Computed values

Within r2SCAN+rVV10, the ligand transfer F* + BBr3 → Br* + BFBr2, which hands Br to a top Al atom (originally bonded to 5 F) on α-AlF3(01-12) at its fivefold site (1.92 nm² cell) (remark: the ligand ends on another atom) is found to have a reaction ZPE change, ΔZPE_rxn (separated products minus separated reactants) of 0.01 eV.
Ca-substituted perovskite SrHfO3 (2 Ca on Sr sites per 8 formula units) (single quasirandom supercell, fully relaxed at zero pressure, P21/m phase, pseudocubic lattice parameters a ≤ b ≤ c) was studied in PBEsol (remark: not checked against measurements), where its lattice parameter along the a axis equals 4.043 angstrom, its unit-cell dimension b equals 4.045 angstrom, its c lattice parameter equals 4.059 angstrom, its unit-cell volume per formula unit (V/Z) equals 66.37 Å3, its mean metal–anion–metal bridging angle between octahedra equals 153.5 deg and its maximum angular distortion of the unit cell from 90° equals 0.8 deg.
Within rev-vdW-DF2, SiClI* ⟶ SiCl* + I* at the Si-terminated (011) facet of PtSi (lattice constants b < a < c) is found to have a length of the breaking Si-I bond in the transition state of 2.96 angstrom, a magnitude of the imaginary vibrational wavenumber at the saddle point, slab kept rigid of 22 cm^-1, a transition-state net Bader charge of the adsorbate of 0.08 e and a ZPE correction to Ea,fwd of -0.01 eV.
Ru on Zr's site in ZrO2 (space group Pca21) (with the pure elements as reservoirs) was studied in HSE06 (remark: a hybrid suits this metal reservoir poorly; not checked against measurements), where its defect formation energy at the valence band maximum (q = -1) equals 11.52 eV, its defect formation energy at the valence band maximum (q = -2) equals 15.34 eV and its defect formation energy at the valence band maximum (q = -4) equals 24.38 eV.
Ta(CH3)3Cl2* + AlCl3* → Ta(CH3)3Cl* + AlCl4* on Al3Ta(110) (Al termination) was studied in rev-vdW-DF2 (remark: this method puts whole depositions too far uphill; an adsorbed state has a lower form, perhaps behind a barrier), where its ΔEr (each adsorbed species calculated separately) equals -1.65 eV.
a stack of amorphous HfO2 on amorphous In3GaZn2O8 (interface 2) was studied in HISS (remark: one small model of the interface; the same calculation in HSE06 missed its lab check), where its valence band offset, VBM of amorphous In3GaZn2O8 minus VBM of amorphous HfO2 equals -0.04 eV and its conduction band edge offset between amorphous In3GaZn2O8 and amorphous HfO2 (positive when the In3GaZn2O8 edge is lower) equals 3.21 eV.
The reaction O-H* + MoO2Cl2 → O-MoO2Cl* + HCl at a full inhibitor layer of butyl(dimethylamino)dimethylsilane (bound by SiMe2(nBu)(NMe2) + H* → SiC6H15* + C2H7N; 2.7 per nm²), less one molecule per cell, on OH-terminated amorphous Al2O3 (7.2 OH nm⁻²) (surface cell area 1.11 nm², p = 10 Pa) was studied in transition-state theory on r2SCAN+rVV10 (remark: not checked against measurements; one patch of a glass that a learned potential made; the reference layer relaxed to a lower form; the slab has a lower form; with estimated vibrations), where its Arrhenius activation energy of the reaction from the adsorbed state at 400 °C equals 0.82 eV, its base-10 logarithm of the Arrhenius A factor for reaction from the adsorbed precursor state in s⁻¹ at 400 °C equals 13.2, its log10(k/s⁻¹) from the adsorbed state at 400 °C equals 7.1, its log10(k_−1/s⁻¹) for the reverse step at 400 °C equals 9.9 and its log10 of the reactive sticking probability at 400 °C equals -3.7.
Within r2SCAN+rVV10, defective SrTiO3 in the perovskite structure with 1 O vacancy and 2 Ti-site Sc per 4 f.u. (most stable of the configurations tested, unstressed, monoclinic Cm) (remark: not checked against measurements) is found to have a largest O displacement magnitude u_max from ideal positions of 0.65 angstrom.
Within rev-vdW-DF2, SiHCH3* dissociation into CH3* and SiH* on Ni(111) is found to have a length of the breaking C-Si bond in the transition state of 2.43 angstrom, a magnitude of the imaginary vibrational wavenumber at the saddle point, slab kept rigid of 149 cm^-1, a transition-state net Bader charge of the adsorbate of 0.47 e and a ZPE correction to Ea,fwd of -0.02 eV.
the gas-phase reaction GaH2(vinyl) → GaH3 + C2H2 was studied in transition-state theory on ωB97M-V//PBE0-D3(BJ) (remark: not checked against measurements), where its decadic logarithm of k∞ in s⁻¹ at a temperature of 200 °C equals -9.9, its decadic logarithm of k∞ in s⁻¹ at a temperature of 300 °C equals -5.8 and its decadic logarithm of k∞ in s⁻¹ at a temperature of 400 °C equals -3.0.
interstitial B at the (131) twin boundary in C54 TiSi2 (area per solute 0.73 nm², axis convention a < b < c) was studied in PBEsol (remark: not checked against measurements), where its E_seg,min (bulk interstitial reference in TiSi2, negative = bound) equals -0.28 eV.
Within PBEsol, the band of the symmetric Si-O stretch of OH bonded to Si (mixed with the bend of OH bonded to Si; motion of the slab's own bonds; one mode per cell) on trimethylsilylated amorphous SiO2 (2.1 OSiMe3 nm⁻², 2.1 OH nm⁻²) (1.5 nm² supercell) (remark: not checked against measurements; one small patch, and a learned potential made the glass) is found to have an IR intensity per cell from the dynamic dipole normal to the surface of 0.1 km/mol.
an added Cu atom in a-SiCN:H (H content 39 at.%) (q = +1, cell-to-cell mean) was studied in r2SCAN (remark: the glass is a bond-switching model), where its atoms-in-molecules charge of Cu at the migration TS equals 0.52 e, its M_tot (migration transition state) equals 0 μB, its d_min(Cu–X), X = any atom, migration saddle point equals 1.59 angstrom and its E_strain of the glass (transition state of migration) equals 1.25 eV.
Within rev-vdW-DF2, Ru(tmm)(CO)2 adsorbed on Ru(0001) (tmm: trimethylenemethane) is found to have a net Bader charge of the adsorbate of -0.66 e, a ΔΦ upon adsorption (1 adsorbate per 1.02 nm²) of -0.32 eV and an ω_max of the adsorbate (harmonic) of 3087 cm^-1.
Within r2SCAN on r2SCAN+rVV10 geometries, the reaction Si-O + HF → Si-F + H-O of one molecule with one Si-O bond in a-Si2N2O (at the bond with the lowest TS energy found) (remark: barely checked against measurements; a learned potential made the glass; probably about 0.2 eV too low, to judge by coupled cluster on molecules; the molecule may have easier ways to react; the attacked bond doesn't fully break) is found to have an activation energy relative to the molecule's lowest-energy state next to the bond of 0.62 eV.
The point defect N_F in calcium fluoride (CaF2) (space group #225) was studied in G₀W₀@r2SCAN + r2SCAN relaxation energies (remark: the host's gap may be too narrow; not converged with the cell's size; not checked against measurements), where its E(2+/+) - E_VBM equals 3.45 eV and its E(-/2-) - E_VBM equals 8.87 eV.
The point defect Pb_C in 4H-silicon carbide (2b site, CN = 4 (Si), d_avg = 1.88 Å) was studied in r2SCAN (remark: the spin is unsure), where its N_unpaired (q = +1) equals 1, its N_unpaired (q = 0) equals 0.0 and its Pb local moment for q = +1 (PAW sphere) equals 0.22 μB.
Ti(N(CH3)2)3Cp adsorbed on N/Ti-terminated TiN(100) was studied in detailed balance with unit sticking on r2SCAN+rVV10//rev-vdW-DF2 (remark: the same calculation in rev-vdW-DF2 missed its lab check on binding energies), where its log10 of the rate constant for desorption in s⁻¹ at 200 °C equals 7.9, its log10 of the rate constant for desorption in s⁻¹ at 300 °C equals 9.8 and its log10 of the rate constant for desorption in s⁻¹ at 400 °C equals 11.1.
the reaction of adsorbed MoOCl4 with adsorbed Si to form adsorbed MoOCl3 and adsorbed SiCl on the Si-terminated (112) surface of MoSi2 in the tetragonal structure was studied in harmonic transition-state theory on r2SCAN+rVV10//rev-vdW-DF2 (remark: the same calculation in rev-vdW-DF2 missed its lab check on barriers; the surface itself rearranges), where its log10 of the forward reaction rate per site in s⁻¹ at unit coverages and 200 °C equals 5.1, its log10 of the forward reaction rate per site in s⁻¹ at unit coverages and 300 °C equals 6.4, its log10 of the forward reaction rate per site in s⁻¹ at unit coverages and 400 °C equals 7.3 and its log₁₀(k_−1/s⁻¹), reverse step, per site with θ = 1 for each reacting adsorbate, T = 300 °C equals -1.5.
adsorbed SiH2I2 on Si(111):CH3 with every surface Si site bearing one CH3 (molecular adsorbate, areal density 0.87 nm⁻²) was studied in RPBE-D3//r2SCAN+rVV10 (remark: not checked against measurements), where its ΔE_ads (negative means binding) equals -0.33 eV.
Within B3LYP-D4/C-PCM with no outer waters, aqueous [Pb(NO3)2(H2O)2] (roughly pentagonal pyramidal, singlet, ligand bound by 4 O; ligand, in any protonation state: nitrate) (remark: a structure keeps a stray imaginary mode) is found to have an O–H bond length for the most positively charged H of 0.972 angstrom, a zero-point vibrational energy (ZPVE) of 203.3 kJ/mol and a coordination number of the Pb center of 6.
A random distribution of Hf on the Si sublattice of hafnium monosilicide (HfSi) (space group #62) (6.2 defects per 100 lattice sites, i.e. 12% of the Si sublattice) was studied in PBEsol, where its typical Si–Si NN distance equals 2.47 angstrom, its typical nearest-neighbor distance from Si to Hf equals 2.67 angstrom and its typical Hf–Hf NN distance equals 2.94 angstrom.
Within B3LYP-D4/C-PCM, the first intermediate in the aqueous cleavage of the Hf-O bond of Hf(OH)3-OHf(OH)3 (a cluster model of HfO2) by F⁻ (1 further explicit water, etchant at 1 mol/L, a path on which the metal first binds the new group; at this point: with the bond whole and a new group other than water on the metal) is found to have a distance between the central Hf and the leaving O of 1.992 angstrom, a length of the new Hf-F bond of 2.034 angstrom and an angle between the newly bound group and the leaving group at the reaction center of 95 deg.
gaseous SiCl(CH2CH3)(CH3)2 was studied in ωB97X-D3(BJ), where its electric dipole magnitude equals 2.28 D.